Relaxed structures from a DFT study of a free-standing (101) film of 5 cation layers cut from tetragonal (P42/nmc) HfO2; indexed on a 3.6 × 3.6 × 5.2 Å cell, with 3 HCl taken up on each face per 45 Å² cell

They can include metastable forms, forms that only their symmetry keeps from distorting, and reference structures, such as a clean host or a free molecule. Many lattices were held, and may come from another functional. Learned potentials proposed many of the starting structures, and made any amorphous part.

A film (6 Cl, 6 H, 20 Hf and 40 O atoms), relaxed in r2SCAN+rVV10:
72
Lattice="7.1306 0 0 3.5653 6.2695 0 0 0 31.6" pbc="T T F"
Cl 2.159 1.144 6.998
H 6.261 5.315 7.12
H 5.931 3.745 7.151
Cl 5.576 1.383 7.442
O 6.492 4.448 7.514
H 3.593 6.079 7.893
Cl 9.116 3.899 8.354
O 4.085 5.856 8.698
O 3.707 0.034 9.395
Hf 1.85 1.075 9.436
O 5.266 3.434 9.586
Hf 7.013 4.316 9.749
Hf 5.209 1.384 9.901
O 7.313 2.076 10.036
Hf 3.635 4.448 10.162
O 3.253 2.311 10.49
O 5.278 5.695 10.812
O 9.388 5.872 10.816
O 7.472 4.185 11.71
O 5.313 1.798 12.077
O 3.648 4.294 12.223
O 1.677 1.52 12.435
Hf 3.445 2.335 12.81
Hf 8.892 5.518 12.786
Hf 7.087 2.499 12.914
Hf 5.201 5.711 12.892
O 3.587 0.144 13.309
O 6.981 0.264 13.486
O 5.665 3.872 13.748
O 8.852 3.713 13.754
O 3.605 2.306 14.845
O 7.158 2.318 14.984
O 8.894 5.824 15.221
O 5.313 5.957 15.188
Hf 3.581 0.458 15.812
Hf 7.065 0.453 15.836
Hf 5.413 3.609 15.762
Hf 8.896 3.607 15.788
O 3.601 4.377 16.41
O 7.148 4.509 16.379
O 5.322 1.745 16.617
O 1.751 1.758 16.753
O 3.629 0.349 17.846
O 6.819 0.194 17.852
O 5.498 3.799 18.115
O 8.893 3.919 18.288
Hf 5.393 1.565 18.687
Hf 3.712 4.622 18.707
Hf 1.904 1.727 18.788
Hf 7.152 4.813 18.814
O 3.67 2.543 19.164
O 5.267 6.038 19.377
O 7.167 2.267 19.522
O 8.578 6.146 19.887
O 6.66 4.462 20.785
O 3.638 4.637 20.788
O 2.096 1.752 21.11
Hf 5.279 5.884 21.437
O 5.168 1.986 21.561
Hf 7.271 2.679 21.698
Hf 9.033 6.015 21.85
O 7.213 0.628 22.015
Hf 3.5 2.986 22.164
O 8.774 4.027 22.205
O 4.83 4.476 22.901
Cl 3.365 0.164 23.245
H 5.32 4.254 23.707
O 9.553 5.883 24.086
Cl 6.903 2.68 24.157
H 6.548 0.316 24.45
H 9.783 5.015 24.48
Cl 3.192 2.918 24.602

A film (6 Cl, 6 H, 20 Hf and 40 O atoms), relaxed in r2SCAN+rVV10:
72
Lattice="7.1306 0 0 3.5653 6.2695 0 0 0 31.4" pbc="T T F"
Cl 6.83 4.687 6.997
H 5.439 4.52 7.149
H 2.046 0.54 7.411
Cl 3.686 4.65 7.424
H 7.735 1.246 7.502
Cl 5.72 1.32 7.532
O 1.525 1.218 7.87
O 3.547 0.352 9.4
O 8.834 3.596 9.41
O 5.453 3.624 9.54
Hf 7.166 4.648 9.774
Hf 5.258 1.537 9.932
Hf 1.884 1.534 9.992
Hf 3.576 4.46 9.971
O 7.134 1.981 10.579
O 3.568 2.494 10.596
O 9.219 5.851 10.617
O 4.999 5.881 10.652
O 7.141 4.472 11.784
O 3.562 4.424 12.1
O 1.866 1.624 12.223
O 5.271 1.618 12.211
Hf 8.935 5.667 12.723
Hf 7.129 2.517 12.756
Hf 5.315 5.678 12.756
Hf 3.576 2.541 12.864
O 7.117 0.334 13.34
O 3.575 0.173 13.432
O 5.452 3.759 13.62
O 8.802 3.776 13.626
O 7.143 2.349 14.857
O 3.55 2.38 14.864
O 8.945 5.841 15.113
O 5.311 5.888 15.069
Hf 3.574 0.436 15.687
Hf 7.115 0.482 15.706
Hf 5.361 3.593 15.693
Hf 8.902 3.639 15.712
O 3.601 4.457 16.33
O 7.096 4.503 16.287
O 1.796 1.695 16.535
O 5.334 1.726 16.542
O 3.674 0.3 17.772
O 7.024 0.316 17.779
O 8.901 3.903 17.967
O 5.359 3.742 18.059
Hf 1.77 1.535 18.536
Hf 5.348 1.558 18.644
Hf 3.596 4.667 18.644
Hf 7.106 4.678 18.676
O 3.48 2.452 19.176
O 7.206 2.458 19.188
O 5.35 5.921 19.299
O 8.9 5.874 19.615
O 3.912 4.465 20.747
O 1.778 1.582 20.803
O 5.342 2.095 20.82
O 6.823 4.495 20.782
Hf 3.461 2.542 21.408
Hf 5.335 5.886 21.428
Hf 7.219 2.54 21.467
Hf 8.876 5.698 21.625
O 7.023 0.453 21.859
O 3.642 0.48 21.99
O 8.93 3.724 22
O 3.82 2.858 23.53
H 4.74 2.83 23.897
Cl 6.757 2.756 23.867
H 3.3 3.536 23.988
Cl 5.225 5.693 23.975
H 3.47 5.826 24.251
Cl 9.21 5.661 24.403
